With r2SCAN+rVV10, we obtain for Cs2Li3I5 (space group C2/m) a Cs 5p electron count per atom (filled states) of 6.0, a cesium 5p band centre (filled states only, valence band top at zero) of -7.20 eV, an I 5p electron count per atom (filled states) of 5.7 and an iodine 5p band centre (filled states only, valence band top at zero) of -1.03 eV.

With r2SCAN+U, we obtain for Sr$_{2}$MnPaO$_{6}$ (space group I4/mmm) an O 2p electron count per atom (filled states) of 4.9 and an oxygen 2p band centre (filled states only, valence band top at zero) of -3.61 eV.

Calculations on La6Pt3C (space group P21/c) with DFT (r2SCAN) yield a C 2p electron count per atom (filled states) of 3.1 and a carbon 2p band centre (filled states only, Fermi level at zero) of -1.74 eV.

With DFT (r2SCAN), we obtain for Na$_{2}$Cd$_{3}$Si$_{3}$O$_{10}$ (space group C2/c) a Cd 4d electron count per atom (filled states) of 9.9, a cadmium 4d band centre (filled states only, valence band top at zero) of -6.11 eV, a Si 3p electron count per atom (filled states) of 0.9, a silicon 3p band centre (filled states only, valence band top at zero) of -4.14 eV, an O 2p electron count per atom (filled states) of 5.2 and an oxygen 2p band centre (filled states only, valence band top at zero) of -2.51 eV.

With DFT (r2SCAN), we obtain for Zr$_{5}$RuSb$_{2}$ (space group I4/mcm) a Sb 5p electron count per atom (filled states) of 3.7 and an antimony 5p band centre (filled states only, Fermi level at zero) of -3.67 eV.

With DFT (r2SCAN), we obtain for aluminate sodalite Sr$_{4}$Al$_{6}$O$_{12}$Se an Al 3p electron count per atom (filled states) of 0.7, an aluminum 3p band centre (filled states only, valence band top at zero) of -3.64 eV, an O 2p electron count per atom (filled states) of 5.3, an oxygen 2p band centre (filled states only, valence band top at zero) of -2.72 eV, a Se 4p electron count per atom (filled states) of 5.4 and a selenium 4p band centre (filled states only, valence band top at zero) of -0.04 eV.

With DFT (r2SCAN), we obtain for Ho$_{2}$Mo$_{2}$C$_{3}$ (space group C2/m) a Ho 5d electron count per atom (filled states) of 2.0, a Mo 4d electron count per atom (filled states) of 5.0, a molybdenum 4d band centre (filled states only, Fermi level at zero) of -3.36 eV, a C 2p electron count per atom (filled states) of 3.2 and a carbon 2p band centre (filled states only, Fermi level at zero) of -3.69 eV.

With DFT (r2SCAN), we obtain for Ti6Pd5Pt (space group Cmmm) a Ti 3d electron count per atom (filled states) of 2.8, a titanium 3d band centre (filled states only, Fermi level at zero) of -1.87 eV, a Pd 4d electron count per atom (filled states) of 9.2, a palladium 4d band centre (filled states only, Fermi level at zero) of -3.86 eV, a Pt 5d electron count per atom (filled states) of 8.9 and a platinum 5d band centre (filled states only, Fermi level at zero) of -4.16 eV.

With DFT (r2SCAN), we obtain for MnPd$_{4}$Cu$_{2}$Te (space group R$\bar{3}$m) a Mn 3d electron count per atom (filled states) of 5.4, a manganese 3d band centre (filled states only, Fermi level at zero) of -3.21 eV, a Pd 4d electron count per atom (filled states) of 9.4, a palladium 4d band centre (filled states only, Fermi level at zero) of -3.13 eV, a Cu 3d electron count per atom (filled states) of 9.8 and a copper 3d band centre (filled states only, Fermi level at zero) of -2.35 eV.

With DFT (r2SCAN), we obtain for LaRhAl (space group Pbcm) a La 5d electron count per atom (filled states) of 2.2, a lanthanum 5d band centre (filled states only, Fermi level at zero) of -2.26 eV, a La 4f electron count per atom (filled states) of 0.2, a lanthanum 4f band centre (filled states only, Fermi level at zero) of -1.82 eV, a Rh 4d electron count per atom (filled states) of 8.4 and a rhodium 4d band centre (filled states only, Fermi level at zero) of -2.59 eV.

With DFT (r2SCAN), we obtain for Na2 O10 Te2 U1 (space group C2/m, #12) a Te 5p electron count per atom (filled states) of 1.3, a tellurium 5p band centre (filled states only, valence band top at zero) of -5.17 eV, an O 2p electron count per atom (filled states) of 4.8 and an oxygen 2p band centre (filled states only, valence band top at zero) of -2.22 eV.

With DFT (r2SCAN), we obtain for SrNiCuGe (space group R3m) a Ge 4p electron count per atom (filled states) of 3.7 and a germanium 4p band centre (filled states only, Fermi level at zero) of -3.25 eV.

With r2SCAN+rVV10, we obtain for CsRb$_{3}$Ag$_{2}$Bi$_{2}$ (space group Pm) a Cs 5p electron count per atom (filled states) of 6.0, a cesium 5p band centre (filled states only, valence band top at zero) of -9.43 eV, a Rb 4p electron count per atom (filled states) of 6.0, a rubidium 4p band centre (filled states only, valence band top at zero) of -12.08 eV, an Ag 4d electron count per atom (filled states) of 9.9 and a silver 4d band centre (filled states only, valence band top at zero) of -3.82 eV.

Calculations on SrPt$_{4}$Ga$_{2}$Al (space group R$\bar{3}$m) with DFT (r2SCAN) yield a Pt 5d electron count per atom (filled states) of 9.1, a platinum 5d band centre (filled states only, Fermi level at zero) of -3.57 eV, a Ga 4s electron count per atom (filled states) of 1.2, a gallium 4s band centre (filled states only, Fermi level at zero) of -7.01 eV, a Ga 4p electron count per atom (filled states) of 2.3 and a gallium 4p band centre (filled states only, Fermi level at zero) of -3.61 eV.

Calculations on Zr2Pd9In (space group I4mm) with DFT (r2SCAN) yield an In 5p electron count per atom (filled states) of 2.0 and an indium 5p band centre (filled states only, Fermi level at zero) of -3.67 eV.

Calculations on Na(CH$_{4}$ON$_{2}$)Cl·H$_{2}$O (space group C2) with r2SCAN+rVV10 yield a H 1s electron count per atom (filled states) of 0.4, a hydrogen 1s band centre (filled states only, valence band top at zero) of -6.84 eV, a Cl 3p electron count per atom (filled states) of 5.7 and a chlorine 3p band centre (filled states only, valence band top at zero) of -0.88 eV.